At the r2SCAN on r2SCAN+rVV10 geometries level, a surface Mo atom (bonded to 10 Mo, and to Cl and Ta of the adsorbate; level with the adsorbate-free surface's top heavy atom; one of 2 alike) beside intact adsorbed TaCl5 on clean Mo(110) (coverage = 0.89/nm2) (remark: at best metastable, as a reacted form is lower) shows a ground-state Bader charge of Mo of 0.04 e and a Bader atomic charge q(Mo) in the core-hole final state, hole charge counted of -0.42 e.